compound, symmetry, case, functional, remark, result
orthorhombic Ni₃W₂MoP₃, Amm2, -, LDA, -, density of states within about 0.4 eV of the Fermi level 0.617 states/eV per atom
tetragonal Sn₂Pd₉Hf, P4/mmm, -, vdW-DF2, -, density of states within about 0.4 eV of the Fermi level 0.235 states/eV per atom
YCu2Zn3, P6/mmm, "Au substituting for Cu, 1 in 12", WC, -, density of states within about 0.4 eV of the Fermi level 0.455 states/eV per atom
rhombohedral Pt₃Hf₂Mg₂, R3m, "Cd on the Mg site (13-fold site), 1 in every 8 substituted", r2SCAN, -, density of states within about 0.4 eV of the Fermi level 0.327 states/eV per atom
tetragonal Cu₆PdRh, P4/mmm, -, WC, -, density of states within about 0.4 eV of the Fermi level 0.667 states/eV per atom
trigonal NiPd₂Te₆, P3̄1m, "neutral vacancy on the Te sublattice, 27-atom simulation cell", PBEsol, -, density of states within about 0.4 eV of the Fermi level 0.525 states/eV per atom
Cu2Al3, P-3m1, "Co substituting for Cu, 1 in 12", r2SCAN, -, density of states within about 0.4 eV of the Fermi level 0.245 states/eV per atom
orthorhombic PtRh₂Zr₅, Fmmm, "neutral Pt-on-Zr antisite (15-fold site), 32-atom simulation cell", r2SCAN, -, density of states within about 0.4 eV of the Fermi level 0.930 states/eV per atom
Ir4Ga3Al, P4/mmm, -, HSE06, -, density of states within about 0.4 eV of the Fermi level 0.236 states/eV per atom
monoclinic Al₇Cu₂Y₂La, C2/m, "neutral vacancy on the Al sublattice (7-fold site), 36-atom simulation cell", PBEsol, -, density of states within about 0.4 eV of the Fermi level 0.465 states/eV per atom
orthorhombic AlPdMg₃, Pmmn, -, HSE06, -, density of states within about 0.4 eV of the Fermi level 0.315 states/eV per atom
trigonal BiIn₃Au₃Sb₂, P3m1, "Ga on the Au site (next to 4 In and 4 Sb), 1 in every 12 substituted", r2SCAN, doubtful, density of states within about 0.4 eV of the Fermi level 0.362 states/eV per atom
triclinic Pd₂F₅, P1̄, "S on the F site (site 2 of 3), 1 in every 20 substituted", r2SCAN, -, density of states within about 0.4 eV of the Fermi level 0.492 states/eV per atom
monoclinic GaAg₂S₃, Cc, -, PBEsol, -, density of states within about 0.4 eV of the Fermi level 0.490 states/eV per atom; shear modulus (Hill average) 14.61 GPa; Young's modulus (Hill average) 41.02 GPa; Poisson's ratio (Hill average) 0.404; longitudinal speed of sound in a polycrystal 4.277 km/s; transverse speed of sound in a polycrystal 1.715 km/s
monoclinic Ag₂Pt, P2/m, -, PBEsol, -, density of states within about 0.4 eV of the Fermi level 0.417 states/eV per atom
tetragonal AlLaCa₂N, P4/mmm, "neutral La-on-Al antisite, 30-atom simulation cell", HSE12, -, density of states within about 0.4 eV of the Fermi level 0.373 states/eV per atom
Sr5Si2As, Fmmm, "Sn substituting for As, 1 in 4", PBEsol, -, density of states within about 0.4 eV of the Fermi level 0.395 states/eV per atom
tetragonal Zn₂AgZr, P4/mmm, "neutral Zn-on-Zr antisite, 32-atom simulation cell", PBEsol, -, density of states within about 0.4 eV of the Fermi level 0.504 states/eV per atom
trigonal CrHf₂N₃, P3̄m1, "Mn on the Cr site, 1 in every 8 substituted", PBEsol, -, density of states within about 0.4 eV of the Fermi level 0.286 states/eV per atom; spin polarisation near the Fermi level -31.85 %; net spin moment of the cell 14.27 μB; largest spin moment on one atom 1.845 μB
trigonal Fe₂NbBa₃O₉, P3̄m1, -, r2SCAN-L, -, density of states within about 0.4 eV of the Fermi level 0.236 states/eV per atom; spin polarisation near the Fermi level -43.25 %; largest spin moment on one atom 3.153 μB
NiSiP2, P-4m2, "neutral P vacancy, 32-atom cell", HSE06, -, density of states within about 0.4 eV of the Fermi level 0.287 states/eV per atom
trigonal Al₂Cu₃CoHf₂, P3m1, "Cd on the Cu site (next to 3 Al, 3 Co, 1 Cu and 4 Hf), 1 in every 12 substituted", SOGGA11, -, density of states within about 0.4 eV of the Fermi level 0.501 states/eV per atom
In5AlN5As, P1, "Cd substituting for In (site 3 of 5), 1 in 10", PBEsol, -, density of states within about 0.4 eV of the Fermi level 0.065 states/eV per atom
tetragonal Ru₅Zr₄Y, P4/mmm, -, PBEsol, -, density of states within about 0.4 eV of the Fermi level 0.334 states/eV per atom
Ag5CuAl4, Pm, -, HSE06, -, density of states within about 0.4 eV of the Fermi level 0.231 states/eV per atom
rhombohedral PtMg₂Sr, R3m, "In on the Mg site (site 2 of 2), with 25% indium", LDA, -, density of states within about 0.4 eV of the Fermi level 0.538 states/eV per atom
cubic InNb₃, Pm3̄n, "vanadium on the Nb site, 1 in every 24 substituted", BEEF-vdW, -, density of states within about 0.4 eV of the Fermi level 1.346 states/eV per atom
TaHf₂S₃Te₃, -, two-dimensional crystal, LDA, -, density of states within about 0.4 eV of the Fermi level 0.430 states/eV per atom
Pt2Al3, P-3m1, "Si substituting for Pt, 1 in 18", r2SCAN, -, density of states within about 0.4 eV of the Fermi level 0.161 states/eV per atom
MgAlB4, P6/mmm, "Tl substituting for Al, 1 in 4", r2SCAN, -, density of states within about 0.4 eV of the Fermi level 0.129 states/eV per atom
HfZrMoN3, P63mc, "O substituting for N (next to 3 Hf and 3 Mo), 1 in 24", r2SCAN, -, density of states within about 0.4 eV of the Fermi level 0.412 states/eV per atom
tetragonal Ga₄Cu₃PdY₂, P4̄m2, -, PBEsol, -, density of states within about 0.4 eV of the Fermi level 0.496 states/eV per atom